Calculations on an O atom (bonded to 2 Ga and 1 Zn at 1.86 to 2.10 Å) in a-GaZnO (Ga:Zn = 1:2) (melt-quench model no. 6, without defects) with LAK on r²SCAN geometries (remark: such values missed their lab check; a learned potential made the glass) yield a quadrupole coupling C_Q of ¹⁷O of 5.88 MHz.

With HSE06 on r²SCAN geometries, we obtain for an O atom (bonded to 1 In and 2 Ga; 2.85 Å from the defect) at interstitial H (charge -1; as a hydroxyl; nearest metals Ga at 2.4 Å, Ga at 2.8 Å, Zn at 2.8 Å, In at 2.9 Å and In at 3.1 Å) in amorphous mixed oxide of indium, gallium and zinc in the atomic proportions 2:3:1 (remark: such values missed their lab check; a learned potential made the glass; it may ionize in a larger cell; metals trap two of the electrons, and in HSE06 such forms are almost never as stable as charge +1; includes a lasting rearrangement of the glass) a quadrupole coupling C_Q of ¹⁷O of 5.74 MHz.

Calculations on an O atom (bonded to 3 In and 1 Zn at 2.06 to 2.22 Å) in amorphous In-Zn oxide (In:Zn = 1:1) (defect-free, quenched sample 6) with LAK on r²SCAN geometries (remark: such values missed their lab check; a learned potential made the glass) yield a quadrupole coupling C_Q of ¹⁷O of -1.34 MHz.

With HSE06 on r²SCAN geometries, we obtain for an O atom (bonded to 3 Ga; 2.75 Å from the defect) at an O vacancy (charge +2; the missing O was bonded to 3 Ga; nearest metals Ga at 1.7 Å, Ga at 2.4 Å, Ga at 2.7 Å, Ga at 2.9 Å and Ga at 3.2 Å) in amorphous Ga-Zn oxide (Ga:Zn = 5:1) (remark: such values missed their lab check; a learned potential made the glass) a quadrupole coupling C_Q of ¹⁷O of 6.31 MHz.

With r²SCAN with semicore states, we obtain for an O atom (bonded to 2 In and 1 Ga at 1.86 to 2.14 Å) in amorphous In-Ga oxide (In:Ga = 1:2) (defect-free, quenched sample 8) (remark: such values missed their lab check; a learned potential made the glass) a quadrupole coupling C_Q of ¹⁷O of 6.08 MHz.

Calculations on an O atom (bonded to 2 Ga and 1 Zn at 1.84 to 1.88 Å) in amorphous mixed oxide of indium, gallium and zinc in the atomic proportions 1:2:1 (melt-quench model no. 8, without defects) with r²SCAN with semicore states (remark: such values missed their lab check; a learned potential made the glass) yield a quadrupole coupling C_Q of ¹⁷O of 6.00 MHz.

With LAK on r²SCAN geometries, we obtain for an O atom (bonded to 2 In and 1 Ga; 3.01 Å from the defect) at an O vacancy (charge 0; the missing O was bonded to 4 In; nearest metals In at 1.8 Å, In at 1.9 Å, In at 2.3 Å, In at 2.8 Å and Zn at 3.8 Å) in amorphous mixed oxide of indium, gallium and zinc in the atomic proportions 3:1:1 (remark: such values missed their lab check; a learned potential made the glass; the structure isn't a minimum in HSE06; includes a lasting rearrangement of the glass) a quadrupole coupling C_Q of ¹⁷O of 4.68 MHz.

Calculations on an O atom (bonded to 4 Zn; 3.43 Å from the defect) at an O vacancy (charge +2; the missing O was bonded to 4 Zn; nearest metals Zn at 1.9 Å, Zn at 2.0 Å, Zn at 2.2 Å, Zn at 2.5 Å and Zn at 3.4 Å) in amorphous In-Ga-Zn oxide (In:Ga:Zn = 1:1:4) with HSE06 on r²SCAN geometries (remark: such values missed their lab check; a learned potential made the glass; includes a lasting rearrangement of the glass; the sign means little, as η is near 1) yield a quadrupole coupling C_Q of ¹⁷O of -2.22 MHz.

Calculations on an O atom (bonded to 1 In, 1 Ga and 2 Zn; 3.01 Å from the defect) at an O vacancy with one H 4.8 Å away (charge -1; as H on metal; the missing O was bonded to 1 In and 2 Zn; the metals nearest to the vacant site are In at 1.4 Å, Zn at 2.0 Å, Zn at 2.5 Å, Zn at 3.1 Å and Zn at 3.3 Å) in amorphous In-Ga-Zn oxide (In:Ga:Zn = 1:1:2) with r2SCAN (remark: such values missed their lab check; a learned potential made the glass; metals trap two of the electrons, and in HSE06 such forms are almost never as stable as charge +1) yield a quadrupole coupling C_Q of ¹⁷O of -2.63 MHz and a field-gradient asymmetry η of 0.67.

With r2SCAN, we obtain for an O atom (bonded to 1 Ga and 3 Zn; 2.99 Å from the defect) at interstitial H (charge -1; as H on metal; nearest metals Zn at 1.6 Å, Zn at 1.8 Å, Ga at 3.1 Å, Ga at 3.2 Å and Zn at 3.3 Å) in amorphous Ga-Zn oxide (Ga:Zn = 1:1) (remark: such values missed their lab check; a learned potential made the glass; usually not the lowest form at this charge) a quadrupole coupling C_Q of ¹⁷O of 2.40 MHz and a field-gradient asymmetry η of 0.86.

Calculations on an O atom (bonded to 2 Ga and 1 Zn; 2.79 Å from the defect) at an O vacancy holding one H (charge +1; as H on metal; the missing O was bonded to 2 Ga and 1 Zn; nearest metals Ga at 1.7 Å, Zn at 1.8 Å, Ga at 3.0 Å, Zn at 3.3 Å and Ga at 3.5 Å) in a-GaZnO (Ga:Zn = 2:1) with r2SCAN (remark: such values missed their lab check; a learned potential made the glass) yield a quadrupole coupling C_Q of ¹⁷O of 5.34 MHz and a field-gradient asymmetry η of 0.20.

Calculations on an O atom (bonded to 2 In and 2 Zn; 3.28 Å from the defect) at an O vacancy with one H 4.1 Å away (charge -1; as H on metal; the missing O was bonded to 1 In and 3 Zn; the metals nearest to the vacant site are In at 1.4 Å, Zn at 1.8 Å, Zn at 2.1 Å, Zn at 2.7 Å and Zn at 3.3 Å) in a-InZnO (In:Zn = 1:3) with HSE06 on r²SCAN geometries (remark: such values missed their lab check; a learned potential made the glass; it may ionize in a larger cell; metals trap two of the electrons, and in HSE06 such forms are almost never as stable as charge +1; the sign means little, as η is near 1) yield a quadrupole coupling C_Q of ¹⁷O of 2.56 MHz.

Calculations on an O atom (bonded to 4 In; 3.86 Å from the defect) at interstitial H (charge +1; as a hydroxyl; nearest metals Zn at 2.4 Å, In at 2.6 Å, Zn at 2.7 Å, In at 2.7 Å and In at 2.8 Å) in a-InZnO (In:Zn = 5:1) with LAK on r²SCAN geometries (remark: such values missed their lab check; a learned potential made the glass) yield a quadrupole coupling C_Q of ¹⁷O of 1.02 MHz.

Calculations on an O atom (bonded to 1 In and 2 Ga at 1.83 to 2.13 Å) in amorphous In-Ga oxide (In:Ga = 1:5) (defect-free, quenched sample 7) with r²SCAN with semicore states (remark: such values missed their lab check; a learned potential made the glass; the sign means little, as η is near 1) yield a quadrupole coupling C_Q of ¹⁷O of -4.00 MHz.

With LAK on r²SCAN geometries, we obtain for an O atom (bonded to 2 Ga; to 3 Ga without the defect; 3.68 Å from the defect) at an O vacancy (charge 0; the missing O was bonded to 3 Ga; nearest metals Ga at 1.4 Å, Ga at 1.5 Å, Ga at 2.3 Å, Ga at 3.3 Å and Ga at 3.3 Å) in amorphous Ga2O3 (remark: such values missed their lab check; a learned potential made the glass) a quadrupole coupling C_Q of ¹⁷O of -4.59 MHz.

Calculations on an O atom (of a hydroxyl; neighbours Ga at 2.02 Å (which has 5 O), In at 2.17 Å (6 O), Zn at 2.23 Å (4 O); H at 0.969 Å; 0.97 Å from the defect) at interstitial H (charge -1; as a hydroxyl; nearest metals Ga at 2.5 Å, Zn at 2.7 Å, In at 2.7 Å, Ga at 3.0 Å and In at 3.0 Å) in amorphous mixed oxide of indium, gallium and zinc in the atomic proportions 1:4:1 with HSE06 on r²SCAN geometries (remark: such values missed their lab check; a learned potential made the glass; it may ionize in a larger cell; metals trap two of the electrons, and in HSE06 such forms are almost never as stable as charge +1; includes a lasting rearrangement of the glass) yield a quadrupole coupling C_Q of ¹⁷O of -6.30 MHz and a field-gradient asymmetry η of 0.27.

Calculations on an O atom (bonded to 1 In and 3 Zn at 1.92 to 2.14 Å) in amorphous In-Ga-Zn oxide (In:Ga:Zn = 1:3:6) (defect-free, quenched sample 7) with LAK on r²SCAN geometries (remark: such values missed their lab check; a learned potential made the glass) yield a quadrupole coupling C_Q of ¹⁷O of 3.15 MHz.

Calculations on an O atom (bonded to 3 In and 1 Ga at 1.86 to 2.32 Å) in amorphous In-Ga oxide (In:Ga = 2:1) (defect-free, quenched sample 7) with LAK on r²SCAN geometries (remark: such values missed their lab check; a learned potential made the glass) yield a quadrupole coupling C_Q of ¹⁷O of 2.98 MHz.

Calculations on an O atom (bonded to 1 Ga and 2 Zn; 3.76 Å from the defect) at an O vacancy holding one H (charge +1; as H on metal; the missing O was bonded to 1 Ga and 3 Zn; nearest metals Zn at 1.9 Å, Ga at 2.0 Å, Zn at 2.0 Å, Zn at 2.4 Å and Zn at 3.1 Å) in amorphous Ga-Zn oxide (Ga:Zn = 1:5) with HSE06 on r²SCAN geometries (remark: such values missed their lab check; a learned potential made the glass) yield a quadrupole coupling C_Q of ¹⁷O of 5.42 MHz.

Calculations on an O atom (bonded to 2 In and 1 Zn at 1.97 to 2.11 Å) in amorphous In-Ga-Zn oxide (In:Ga:Zn = 3:2:1) (defect-free, quenched sample 4) with LAK on r²SCAN geometries (remark: such values missed their lab check; a learned potential made the glass) yield a quadrupole coupling C_Q of ¹⁷O of 4.15 MHz.

Calculations on an O atom (bonded to 4 Zn; 3.59 Å from the defect) at interstitial H (charge +1; as a hydroxyl; nearest metals Zn at 2.4 Å, Zn at 2.4 Å, Zn at 2.5 Å, Zn at 2.6 Å and Zn at 2.7 Å) in a-InZnO (In:Zn = 1:5) with HSE06 on r²SCAN geometries (remark: such values missed their lab check; a learned potential made the glass; includes a lasting rearrangement of the glass; the sign means little, as η is near 1) yield a quadrupole coupling C_Q of ¹⁷O of -1.66 MHz.

Calculations on an O atom (bonded to 2 In and 2 Zn; 3.58 Å from the defect) at interstitial H (charge +1; as a hydroxyl; nearest metals In at 2.7 Å, In at 2.8 Å, Zn at 2.8 Å, In at 2.9 Å and In at 3.1 Å) in amorphous In-Zn oxide (In:Zn = 2:1) with r2SCAN (remark: such values missed their lab check; a learned potential made the glass) yield a quadrupole coupling C_Q of ¹⁷O of -2.75 MHz and a field-gradient asymmetry η of 0.65.

With LAK on r²SCAN geometries, we obtain for an O atom (bonded to 4 In; to 3 In without the defect; 3.42 Å from the defect) at an O vacancy (charge +2; the missing O was bonded to 3 In; nearest metals In at 2.1 Å, In at 2.2 Å, In at 2.4 Å, In at 2.8 Å and In at 3.3 Å) in amorphous In2O3 (remark: such values missed their lab check; a learned potential made the glass) a quadrupole coupling C_Q of ¹⁷O of 2.85 MHz.

With LAK on r²SCAN geometries, we obtain for an O atom (bonded to 1 In and 2 Ga; 3.91 Å from the defect) at interstitial H (charge -1; as a hydroxyl; nearest metals Ga at 2.4 Å, Zn at 2.4 Å, In at 2.5 Å, In at 2.8 Å and Ga at 3.3 Å) in amorphous InGaZnO4 quenched at 3 K/ps (remark: such values missed their lab check; a learned potential made the glass; it may ionize in a larger cell; metals trap two of the electrons, and in HSE06 such forms are almost never as stable as charge +1; includes a lasting rearrangement of the glass; the sign means little, as η is near 1) a quadrupole coupling C_Q of ¹⁷O of -3.83 MHz.

Calculations on an O atom (bonded to 1 In, 1 Ga and 1 Zn; to 2 In, 1 Ga and 1 Zn without the defect; 2.59 Å from the defect) at an O vacancy (charge +2; the missing O was bonded to 4 In; nearest metals In at 2.3 Å, In at 2.5 Å, In at 2.6 Å, Zn at 3.2 Å and In at 3.4 Å) in amorphous mixed oxide of indium, gallium and zinc in the atomic proportions 4:2:3 with HSE06 on r²SCAN geometries (remark: such values missed their lab check; a learned potential made the glass; the sign means little, as η is near 1) yield a quadrupole coupling C_Q of ¹⁷O of 4.36 MHz.

Calculations on an O atom (bonded to 4 Zn at 1.88 to 2.12 Å) in amorphous In-Zn oxide (In:Zn = 1:2) (defect-free, quenched sample 3) with LAK on r²SCAN geometries (remark: such values missed their lab check; a learned potential made the glass) yield a quadrupole coupling C_Q of ¹⁷O of 1.98 MHz.

Calculations on an O atom (bonded to 3 In and 1 Zn; 2.53 Å from the defect) at an O vacancy (charge +2; the missing O was bonded to 4 In; nearest metals In at 2.1 Å, In at 2.2 Å, In at 2.5 Å, In at 2.6 Å and Zn at 3.4 Å) in amorphous In-Ga-Zn oxide (In:Ga:Zn = 10:1:1) with LAK on r²SCAN geometries (remark: such values missed their lab check; a learned potential made the glass) yield a quadrupole coupling C_Q of ¹⁷O of -2.96 MHz.

With LAK on r²SCAN geometries, we obtain for an O atom (bonded to 3 In and 1 Zn; 2.79 Å from the defect) at an O vacancy holding one H (charge -1; as H on metal; the missing O was bonded to 3 In; nearest metals In at 1.4 Å, In at 2.2 Å, In at 2.6 Å, In at 3.6 Å and Ga at 3.8 Å) in amorphous mixed oxide of indium, gallium and zinc in the atomic proportions 4:1:1 (remark: such values missed their lab check; a learned potential made the glass; metals trap two of the electrons, and in HSE06 such forms are almost never as stable as charge +1; includes a lasting rearrangement of the glass; the sign means little, as η is near 1) a quadrupole coupling C_Q of ¹⁷O of -2.63 MHz.

Calculations on an O atom (bonded to 3 In and 1 Zn at 1.97 to 2.25 Å) in amorphous mixed oxide of indium, gallium and zinc in the atomic proportions 5:1:3 (melt-quench model no. 5, without defects) with LAK on r²SCAN geometries (remark: such values missed their lab check; a learned potential made the glass) yield a quadrupole coupling C_Q of ¹⁷O of -1.86 MHz.

With LAK on r²SCAN geometries, we obtain for an O atom (bonded to 4 In; 3.45 Å from the defect) at interstitial H (charge +1; as a hydroxyl; nearest metals In at 2.5 Å, In at 2.6 Å, In at 2.7 Å, Ga at 2.8 Å and Ga at 2.8 Å) in a-InGaO (In:Ga = 1:1) (remark: such values missed their lab check; a learned potential made the glass; includes a lasting rearrangement of the glass; the sign means little, as η is near 1) a quadrupole coupling C_Q of ¹⁷O of -2.55 MHz.

With HSE06 on r²SCAN geometries, we obtain for an O atom (bonded to 1 In, 1 Ga and 2 Zn; 2.99 Å from the defect) at an O vacancy holding two H (charge 0; as two H on metals; the missing O was bonded to 2 In and 1 Zn; nearest metals Zn at 2.0 Å, In at 2.1 Å, Zn at 2.9 Å, In at 3.1 Å and Zn at 3.4 Å) in amorphous mixed oxide of indium, gallium and zinc in the atomic proportions 2:1:2 (remark: such values missed their lab check; a learned potential made the glass; includes a lasting rearrangement of the glass) a quadrupole coupling C_Q of ¹⁷O of -1.31 MHz.